{"compound": "a-InGaZnO4 obtained at a quenching rate of 270 K ps⁻¹", "system": "In atom (bonded to 5 O at 2.09 to 2.17 Å), quenched sample no. 5, free of defects", "method": "LAK on r2SCAN geometries", "remark": "such values missed their lab check, which had only other elements; a learned potential made the glass", "¹¹⁵In nuclear quadrupole coupling constant (C_Q) [MHz]": 235}